1. Th4OsAs3 (P4/nmm): r²SCAN density 10.41 g/cm³, cohesive energy 6.31 eV/atom, states at Fermi level 0.60 per eV per atom
2. NbMo3O8 (P1): r²SCAN density 6.29 g/cm³, energy above competing phases 28 meV/atom, cohesive energy 6.10 eV/atom, states at Fermi level 0.22 per eV per atom
3. Ra2OSe (P4/nmm): r²SCAN density 7.00 g/cm³, energy above competing phases 27 meV/atom, cohesive energy 4.43 eV/atom
4. Na2Os2O9 (R-3): r²SCAN density 4.89 g/cm³, cohesive energy 4.55 eV/atom
5. CsNaAg2Te2 (P-6m2): r2SCAN+rVV10 density 5.55 g/cm³, cohesive energy 2.87 eV/atom
6. Y2GeCl2 (Pmmn): HSEsol density 4.03 g/cm³
7. KCoTeCl (P4/nmm): r2SCAN+rVV10 density 3.68 g/cm³, energy above competing phases 186 meV/atom, cohesive energy 3.46 eV/atom
8. Er2O2(SO4) (I-42m): r²SCAN density 6.97 g/cm³, energy above competing phases 58 meV/atom
9. RbCuO (Cmcm): r2SCAN+rVV10 density 3.99 g/cm³, energy above competing phases 15 meV/atom, cohesive energy 3.66 eV/atom
10. LuPtGa (P-62m): r²SCAN density 13.06 g/cm³, energy above competing phases 18 meV/atom, cohesive energy 5.45 eV/atom, states at Fermi level 0.69 per eV per atom
11. Cs2NaBiCl6 (P-3m1): r2SCAN+rVV10 density 3.79 g/cm³, cohesive energy 3.22 eV/atom
12. vacancy-ordered double perovskite Cs2PdBr6 (Fm-3m): r2SCAN+rVV10 density 4.80 g/cm³, energy above competing phases -57 meV/atom, cohesive energy 2.85 eV/atom
13. Ge5Sb2Te5 (Cm): r2SCAN+D4 density 6.03 g/cm³
14. TiV2O7 (P63/mmc): r²SCAN density 2.42 g/cm³, energy above competing phases -22 meV/atom, cohesive energy 6.14 eV/atom
15. BePdF6 (P-1): r²SCAN density 4.02 g/cm³, energy above competing phases 34 meV/atom, cohesive energy 3.78 eV/atom
16. ZrPdP (P63/mmc): r²SCAN density 7.53 g/cm³, energy above competing phases 150 meV/atom, cohesive energy 5.43 eV/atom, states at Fermi level 0.68 per eV per atom
17. CaNi2Si (Pmmn): PBE density 4.48 g/cm³, energy above competing phases -47 meV/atom, cohesive energy 4.54 eV/atom, states at Fermi level 0.41 per eV per atom
18. Cu13Ti5Se16 (I-42m): r2SCAN+rVV10 density 5.46 g/cm³, energy above competing phases 48 meV/atom, cohesive energy 4.21 eV/atom, states at Fermi level 0.06 per eV per atom
19. KSrSb (P63/mmc): r2SCAN+rVV10 density 3.97 g/cm³, energy above competing phases -55 meV/atom, cohesive energy 2.88 eV/atom
20. Rb2AgCrCl6 (P-3m1): r2SCAN+rVV10 density 3.39 g/cm³, energy above competing phases 17 meV/atom, cohesive energy 3.37 eV/atom
21. Cs2LiAg3Cl6 (C2): r2SCAN+rVV10 density 3.99 g/cm³, energy above competing phases 47 meV/atom, cohesive energy 3.14 eV/atom
22. CoCO2Br2 (I-42d): r2SCAN+rVV10 density 3.24 g/cm³, energy above competing phases 96 meV/atom, cohesive energy 4.47 eV/atom
23. LaCo3B2 (Cmcm): r²SCAN density 7.26 g/cm³, energy above competing phases 81 meV/atom, cohesive energy 5.37 eV/atom, states at Fermi level 0.49 per eV per atom
24. Tl3TaSe4 (I-43m): r2SCAN+rVV10 density 7.55 g/cm³, energy above competing phases -40 meV/atom, cohesive energy 3.95 eV/atom
25. RbPb (I41/acd): r2SCAN+rVV10 density 5.71 g/cm³, energy above competing phases -147 meV/atom, cohesive energy 2.32 eV/atom
26. LiV2F7 (C2/c): r2SCAN+rVV10 density 3.62 g/cm³, energy above competing phases 32 meV/atom, cohesive energy 5.03 eV/atom
27. CsCl-type YSb: r2SCAN+rVV10 density 6.45 g/cm³, energy above competing phases 438 meV/atom, cohesive energy 4.54 eV/atom, states at Fermi level 0.52 per eV per atom [experiment: YSb (Fm-3m): density 5.97 g/cm³ (298 K), cohesive energy 911 kJ/mol (heats of formation)]
28. Cs2MnBr5 (I4mm): r2SCAN+U+rVV10 density 4.00 g/cm³, energy above competing phases 43 meV/atom
29. Be3(BO3)F3 (Cmc21): r²SCAN density 1.84 g/cm³
30. TaNi3 (Cmcm): r²SCAN density 12.37 g/cm³, energy above competing phases 6 meV/atom, cohesive energy 5.81 eV/atom, states at Fermi level 0.47 per eV per atom
31. infinite-layer BaCuO2: r²SCAN density 6.41 g/cm³, energy above competing phases 66 meV/atom, cohesive energy 4.70 eV/atom, states at Fermi level 0.09 per eV per atom
32. Ni6Si2B (P-62m): PBEsol density 7.76 g/cm³, states at Fermi level 0.43 per eV per atom